Calculated properties

hybrid DFT (HSE06) gives MgTaRuAu (space group F-43m) a formation energy of -0.2 eV per atom.